Computed values

Formula	Symmetry	Method	Hole Fröhlich coupling constant	Hole polaron binding energy [meV]	Hole effective mass including the polaron correction [m_e]	⟨ħω_LO⟩ [meV]
Hf7ZrO16	P1	DFT-r2SCAN	3.34	267	4.9	76